[r2SCAN+SOC] LaYAgAl (P4mm), (110) surface, 5.0 Å film: electron work function = 3.0 eV
[hybrid DFT (HSE06)] Ti2Nb3CN4 (P-6m2), neutral Nb vacancy (site 2 of 2), 40-atom cell: electronic DOS in a window of about ±0.4 eV centered on the Fermi energy = 0.291 states/eV per atom
[HISS] Ta2W2MoS10 (Cm), sheet, 2 layers (remark: doubtful): theoretical minimum direct energy gap = 0.468 eV
[SOGGA] rhombohedral SrMnF₆ (No. 166), S_F, 1 in 24 (remark: doubtful: it includes the strain energy of another functional's geometry): ΔE_sub = 5.3 eV
[HSE06+D3(BJ)] NbMoS2Se2 (Cm), sheet, 1 layer: theoretical electronic band gap = 0.0 eV
[r2SCAN+rVV10] delta-Al₃Ni₂ (No. 164), Mo_Al (6-fold site), 1 in 18: electronic DOS in a window of about ±0.4 eV centered on the Fermi energy = 0.343 states/eV per atom
[SevenNet-0 (machine-learned potential)] triclinic In₃Ga₄PAs₆ (No. 1), V_Ga[0] (site 4 of 4), 28-atom cell, from the pure elements: formation energy E_f = 1.9 eV
[PBEsol+DMFT] InNiO3 (R3c), Cd substituting for Ni, 1 in 8: largest paramagnetic-state d-shell local moment at long times = 1.644 μ_B, maximum instantaneous local moment of a d shell = 1.775 μ_B
[DFT-PBEsol] rhombohedral SrCa₈Bi₆ (No. 148), (0001) surface, 14.5 Å film: ionisation energy = 3.4 eV
[HISS] L12 MnNi₃ (No. 221), (311) surface, 5.3 Å film: theoretical electronic band gap = 0.0 eV [measured: bulk MnNi3 (ordered fcc, Pm-3m): band gap 0 eV (metallic, no gap)]
[hybrid DFT (HSE06)] tetragonal AgIn₈ (No. 139), (100) surface, 9.8 Å film: electronic DOS in a window of about ±0.2 eV centered on the Fermi energy = 0.322 states/eV per atom
[Stillinger-Weber (force field)] monoclinic Cd₈Zn₂S₂Te₅Se₃ (No. 5): compression modulus = 52 GPa